Computed values

LaAgAlTaO6 [P4/nmm, no. 129] by DFT (r2SCAN) → net magnetic moment μ 0.0 μ_B/atom
Ti3Ag2N2 [R-3m, no. 166] by DFT (r2SCAN) → net magnetic moment μ 0.0 μ_B/atom
SrSiO3 [P212121, no. 19] by r2SCAN+rVV10 → net magnetic moment μ 0.0 μ_B/atom
TiWGe2Sb2 [P4mm, no. 99] by DFT (r2SCAN) → net magnetic moment μ 0.0 μ_B/atom
CsKPd [Pnma, no. 62] by DFT (r2SCAN) → net magnetic moment μ 0.0 μ_B/atom
MnF2 [Fm-3m, no. 225] by r2SCAN+U → net magnetic moment μ 0.0 μ_B/atom
Li4CaO [I4/mmm] by DFT (r2SCAN) → net magnetic moment μ 0.0 μ_B/atom
half-Heusler TaIrGe by DFT (r2SCAN) → net magnetic moment μ 0.0 μ_B/atom
Ba2Hf6N9 [P-31m, no. 162] by DFT (r2SCAN) → net magnetic moment μ 0.0 μ_B/atom
TlMo3Te3 [P63/m] by r2SCAN+rVV10 → net magnetic moment μ 0.0 μ_B/atom
Nb2CoSi2 [C2/m, no. 12] by DFT (r2SCAN) → net magnetic moment μ 0.0 μ_B/atom
Ba3Ge2Po6 [R-3c, no. 167] by hybrid DFT (HSE06) → net magnetic moment μ 0.0 μ_B/atom